Computed values

We ran DFT-HSE06 on tetragonal CoCaSb$_{2}$ (P4/nmm, #129) and found that its calculated band gap E$_{g}$ is 0.00 eV.